First-principles data

A neutral Co-on-Ni antisite in ScCo2NiC [P4/mmm] (30-atom cell, from the pure elements) was studied in optB88-vdW (remark: doubtful: it includes the strain energy of another functional's geometry), where its formation energy equals -0.1 eV.
A neutral V(Ti) center (site 2 of 2) in Ti3CrC4 [R-3m, no. 166] (32-atom supercell, referenced to the pure elements) was studied in GGA-PBEsol, where its formation energy equals 8.9 eV.
Within SevenNet-0 (machine-learned potential), a neutral V(Mn) center in MnRh5 [P4/mmm, no. 123] (48-atom supercell, Mn-rich conditions) (remark: doubtful: it relaxed to a cell whose proportions differ from the given one's by over 8%) is found to have a formation energy of 1.2 eV.
Within HSE06, a neutral V(Se) center in Cd5S3Se2 [Immm, no. 71] (30-atom supercell, referenced to the pure elements) (remark: doubtful: it includes the strain energy of another functional's geometry) is found to have a formation energy of 2.5 eV.
Within GGA-PBEsol, a neutral Ti vacancy in TiPdGe [F-43m] (48-atom cell, from the pure elements) (remark: doubtful) is found to have a formation energy of 3.9 eV.
A neutral Pd(Mg) center in Mg3Y3PdGa2 [P31m, no. 157] (27-atom supercell, referenced to the pure elements) was studied in r2SCAN+SOC (remark: doubtful: it includes the strain energy of another functional's geometry), where its formation energy equals -0.2 eV.
A neutral Ni vacancy in Ca2MgNi2 [P4/mbm] (30-atom cell, from the pure elements) was studied in GGA-PBEsol, where its formation energy equals 0.2 eV.
Within SevenNet-0 (machine-learned potential), a neutral Al(i) center in TaNi2Al3 [P4/mmm, no. 123] (24-atom supercell, referenced to the pure elements) (remark: doubtful: a label or description may not fit the structure that was computed) is found to have a formation energy of 4.2 eV.
Within AM05, a neutral V(In) center (site 2 of 2) in Au15AgIn4 [P4/mmm, no. 123] (40-atom supercell, referenced to the pure elements) (remark: doubtful: it includes the strain energy of another functional's geometry) is found to have a formation energy of 1.6 eV.
Within r²SCAN, a neutral Mg(i) center in Mg3MoO6 [R-3, no. 148] (40-atom supercell, referenced to the pure elements) is found to have a formation energy of -0.8 eV.
A neutral O interstitial in Au3Ag7Sn [P3m1] (33-atom cell, from the pure elements) was studied in WC (remark: doubtful: it includes the strain energy of another functional's geometry), where its formation energy equals -0.9 eV.
A neutral O vacancy in LiScC2O6 [R-3] (30-atom cell, from the pure elements) was studied in MACE-MPA-0 (machine-learned potential), where its formation energy equals 5.1 eV.
A neutral B(i) center in Ba3Cu4P4 [P-3m1, no. 164] (33-atom supercell, referenced to the pure elements) was studied in PET-OMAD-S (machine-learned potential), where its formation energy equals 0.3 eV.
A neutral V(Ta) center (site 2 of 2) in Ta3WTi2C6 [P-1, no. 2] (24-atom supercell, referenced to the pure elements) was studied in PET-OMat-S (machine-learned potential), where its formation energy equals 4.0 eV.
A neutral V(In) center (site 6 of 6) in In6P2As3Sb [P1, no. 1] (24-atom supercell, referenced to the pure elements) was studied in HSE06 (remark: doubtful: it includes the strain energy of another functional's geometry), where its formation energy equals 4.2 eV.
A neutral Pt(Mg) center in Sr2MgPt4Ga3 [P-4m2, no. 115] (40-atom supercell, referenced to the pure elements) was studied in GGA-PBEsol, where its formation energy equals 0.7 eV.
Within MACE-MPA-0 (machine-learned potential), a neutral H(i) center in MnFePt2Ni12 [P4/mmm, no. 123] (32-atom supercell, referenced to the pure elements) is found to have a formation energy of -0.1 eV.
Within MACE-MPA-0 (machine-learned potential), a neutral V(K) center in CsK2YbP2O8 [P-3m1, no. 164] (28-atom supercell, referenced to the pure elements) (remark: doubtful: the result may have an error that comes from the set-up or the analysis) is found to have a formation energy of 4.3 eV.
Within HSE06, a neutral La(Cu) center (6-fold site) in LaCu7O12 [Im-3, no. 204] (40-atom supercell, referenced to the pure elements) (remark: doubtful: it includes the strain energy of another functional's geometry) is found to have a formation energy of -6.2 eV.
A neutral La(i) center in La2Zn5Sn [P21/m, no. 11] (32-atom supercell, referenced to the pure elements) was studied in HSE06 (remark: doubtful: it includes the strain energy of another functional's geometry), where its formation energy equals 1.0 eV.
Within LDA, a neutral V(Cs) center in CsPS3 [Immm, no. 71] (40-atom supercell, referenced to the pure elements) (remark: doubtful: it includes the strain energy of another functional's geometry) is found to have a formation energy of 4.4 eV.
Within GGA-PBEsol, a neutral Sr(Ba) center in Ba2SrV2O8 [R-3m, no. 166] (26-atom supercell, referenced to the pure elements) is found to have a formation energy of 0.2 eV.
A neutral Sr(i) center in SrPtAl2Si [I4mm, no. 107] (25-atom supercell, referenced to the pure elements) was studied in HSE06 (remark: doubtful: it includes the strain energy of another functional's geometry), where its formation energy equals 5.2 eV.
Within GGA-PBEsol, a neutral Si vacancy (5-fold site) in BaPtSi3 [I4mm] (25-atom cell, from the pure elements) is found to have a formation energy of 1.6 eV.
Within r2SCAN+D3(BJ), a neutral S interstitial in Pt5S4Se6 [P-3m1] (45-atom cell, from the pure elements) is found to have a formation energy of 1.3 eV.
Within GGA-PBEsol, a neutral V(P) center in RbInP [C2/m, no. 12] (36-atom supercell, referenced to the pure elements) is found to have a formation energy of 1.8 eV.
A neutral N(i) center in Pt3In [C2/m, no. 12] (32-atom supercell, Pt-rich conditions) was studied in PET-OMat-S (machine-learned potential), where its formation energy equals 2.7 eV.
Within r2SCAN+rVV10, a neutral Pt-on-Ni antisite (site 1 of 4) in Fe6CoPtNi4 [Cm] (36-atom cell, from the pure elements) (remark: doubtful: it includes the strain energy of another functional's geometry) is found to have a formation energy of -0.5 eV.
A neutral U-on-Ir antisite (next to 6 Sn and 3 U) in UIrSn [P-62m] (27-atom cell, from the pure elements) was studied in SevenNet-0 (machine-learned potential), where its formation energy equals 1.8 eV.
Within GGA-PBEsol, a neutral V(Sr) center in SrCa2Al [P4/mmm, no. 123] (32-atom supercell, referenced to the pure elements) is found to have a formation energy of 0.7 eV.
A neutral V(Al) center in FeAlF6 [R-3, no. 148] (32-atom supercell, referenced to the pure elements) was studied in r²SCAN, where its formation energy equals 14.1 eV.
A neutral Cu(i) center in VSn3S6Se2 [Cm, no. 8] (24-atom supercell, referenced to the pure elements) was studied in PET-OMat-S (machine-learned potential), where its formation energy equals -0.8 eV.